Compound; Symmetry; Case; Method; Result
CdTe; -; uniaxial ε_[111] = -3%, ε⊥ = 0; PET-OMat-S+D3(BJ) (machine-learned potential); "energy relative to the unstrained structure 5.731 meV atom⁻¹; uniaxial stress (tension positive) -1.856 GPa"
B2NP; Amm2; -1.5% uniaxial strain along [100]; LDA; "energy relative to the unstrained structure 3.615 meV atom⁻¹; uniaxial stress (tension positive) -7.317 GPa"
Al2As2InN; I-4m2; (001) in-plane biaxial strain of +2%, no out-of-plane cell relaxation; PBEsol; "energy relative to the unstrained structure 9.772 meV atom⁻¹; mean biaxial stress (tension positive) 4.018 GPa"
AlN3Sc2; P-3m1; (10-10) in-plane biaxial strain of +3%, no out-of-plane cell relaxation; PET-OMat-S (machine-learned potential); "energy relative to the unstrained structure 28.14 meV atom⁻¹; mean biaxial stress (tension positive) 13.35 GPa"